DFT results

Within detailed balance with unit sticking on optB88-vdW//rev-vdW-DF2, C6H6 adsorbed on the Mo(111) surface (remark: the same calculation in rev-vdW-DF2 missed its lab check on binding energies) is found to have a log10 of the desorption rate constant in s⁻¹ (200 °C) of -3.0, a log10 of the desorption rate constant in s⁻¹ (300 °C) of 0.4 and a log10 of the desorption rate constant in s⁻¹ (400 °C) of 2.8.